formula, symmetry, case, method, result
Ti2NiAu, P4mm, +1.2% equibiaxial strain in (100), DFT (r2SCAN), lattice constant c 6.097 angstrom; ρ 9.576 g/cm3; mean NN distance 2.627 angstrom; shortest Ti–X distance (X in the first shell) 2.527 angstrom; longest Ti bond length in the first coordination shell 3.303 angstrom; strain component in the direction normal to (100) -1.446 %
MgSc2O4, Cmcm, -, MACE-MPA-0 (machine-learned potential), lowest optical phonon frequency at Γ (imaginary shown as negative) -32.34 1/cm
HgSnBiAs, I2_12_12_1, -, AM05, average DOS within approximately ±0.2 eV of the Fermi level 0.151 states/eV per atom
TaNiSi4, R-3m, -, PBEsol+DMFT, theoretical VBM–CBM gap 0.00 eV